First-principles data

compound  case  functional  mean polar displacement of the anions from their fluorite sites [angstrom]
polar orthorhombic (Pca21) HfO2 with Sc on 6.25% of the cation sites and compensating vacancies on 1.56% of the O sites  (111) film at -2% biaxial strain, one quasi-random Hf30Sc2O63 cell  r2SCAN+rVV10  0.283